Ag4 In4 S6 Se1 Te1 [P1], at the lattice parameters of Ag4Tl4S6TeSe | optB88-vdW | theoretical minimum direct energy gap: 0.270 eV
Cd1 N3 V1 Zn1 [Cm], at the lattice parameters of ZnCdTaN3 | DFT-HSE06 | theoretical minimum direct energy gap: 2.513 eV | median photon energy of the optical transitions: 5.471 eV
Cu2ZnSiS4 (CZSiS) [Pc] | evGW0@PBEsol | theoretical minimum direct energy gap: 2.736 eV; vs lab value: Cu2ZnSiS4 (wurtz-stannite, Pmn21): smallest direct gap 3.39 eV (single crystal, E perpendicular to c, extrapolated to 0 K, piezoreflectance)
ScGaAl2O6 [P-3m1], +3% uniaxial strain along [0001], other dimensions held | GW (G0W0 from PBE) | theoretical minimum direct energy gap: 5.251 eV